Calculated properties

Q: What does rev-vdW-DF2 give for solid Cu4(C6H14PSe2)4 (C6H14PSe2 has SMILES CC(C)P(=[Se])([Se-])C(C)C) (crystalline molecular solid, P21/c symmetry, primitive-cell Z = 4)?
A: The mean Cu-Se bond length is 2.417 Å, the mean bridged Cu-Cu distance is 2.682 Å, the shortest intermolecular H-H contact is 2.11 Å, the shortest intermolecular Se-H contact is 2.81 Å, the shortest intermolecular C-H contact is 2.80 Å and the shortest intermolecular Cu-C contact is 4.04 Å.